Calculated properties

* (100) ZrTiN2 surface in Pmmn, no. 59, t_film = 9.3 Å: DFT (PBEsol) work function φ 3.6 eV
* (100) epsilon-Au3In surface, t_film = 9.4 Å: DFT (PBE) work function φ 4.8 eV